PbSnCSe in R3m, pressurized to 2 GPa; GLLB-SC (remark: doubtful); directionally averaged hole effective mass (harmonic mean) 0.543 m_0
In₆P₅As in P3m1; PBEsol; density ρ 4.921 g/cm³; average nearest-neighbour interatomic distance 2.551 Å; lattice parameter along the a axis 4.181 Å; c-axis length 20.48 Å; mean In-site bond distance (CN = 4) 2.560 Å
PdNi₃Si₄ in Pm; r²SCAN; density of states within about 0.2 eV of the Fermi energy 0.254 states/eV per atom
TaP4 in P4/mmm; r²SCAN; E_f -0.23 eV/atom
ordered InP₀.₁₂₅As₀.₈₇₅ in Pm; PET-OMAD-S (machine-learned potential); bulk modulus K 55 GPa
antiperovskite Mn₃PdN; PBE (remark: not the ground state); elastic tensor component C44 75.08 GPa; max. atomic spin moment ms 2.701 μB
ordered In₀.₅Al₀.₅P₀.₅As₀.₅ in Pmm2; GW (G0W0@PBE); theoretical lowest direct bandgap 1.471 eV
CoAg in P6̄m2; LAK (remark: doubtful: it includes the strain energy of another functional's geometry); E_f 0.50 eV/atom